Computed values

Q: What does SevenNet-0 (machine-learned potential) give for hexagonal MgCuO2 (space group P-6m2)?
A: The elastic stiffness coefficient c11 is 129.2 GPa, the elastic stiffness coefficient c12 is 138.0 GPa, the elastic stiffness coefficient c13 is 95.74 GPa, the elastic stiffness coefficient c33 is 258.5 GPa, the elastic stiffness coefficient c44 is 63.76 GPa and the ω_max(Γ) of the simulation cell is 507.1 cm-1.

Task: estimate the MACE-MPA-0 (machine-learned potential) result for ScTaO4 (space group Cmmm).
Answer: E_f -3.33 eV/atom

Q: What does r2SCAN give for AlBSb2 (space group P-4m2)?
A: The E_f is 0.23 eV/atom.

Task: estimate the PBE+D3 result for an atomically thin sheet of BiSbSeTe2 (2L, θ = 180°, Te atop Bi) (remark: doubtful).
Answer: electron affinity (EA) 5.41 eV

Task: estimate the PBE result for orthorhombic PtNiSi2 (space group Pmn21).
Answer: E_f -0.58 eV/atom

Q: What does WC give for orthorhombic Ag2CuIn (space group Pmm2) (remark: doubtful: it includes the strain energy of another functional's geometry)?
A: The E_f is 0.05 eV/atom.

Task: estimate the r2SCAN result for tetragonal Ba4BiSb (space group P4/mmm) (periodic 2/2 multilayer).
Answer: density of states N(E) averaged over approximately E_F ± 0.4 eV 0.537 states/eV per atom

Task: estimate the PBE result for TiPd2NiSi4 (space group Pm) (remark: doubtful: the average over energy may be far from the value at the Fermi level itself, and can even change the other way).
Answer: density of states N(E) averaged over approximately E_F ± 0.4 eV 0.516 states/eV per atom

Q: What does r2SCAN+rVV10 give for trigonal ZrTiNbN3 (space group P3m1)?
A: The cell volume per atom is 10.8 Å³ per atom.

Task: estimate the PBEsol result for tetragonal ordered Mo0.5W0.5O3 (space group P4mm) (periodic 1/1 multilayer).
Answer: E_f -2.10 eV/atom

Q: What does HSE06@PBE give for an atomically thin sheet of Bi2SeTe2 (2L, θ = 180°, Te atop Se)?
A: The theoretical direct gap E_g,dir is 1.149 eV.

Task: estimate the PBE+D3(BJ) result for hexagonal ordered W0.5Mo0.5Se2 (space group P-6m2).
Answer: cell volume per atom 19.8 Å³ per atom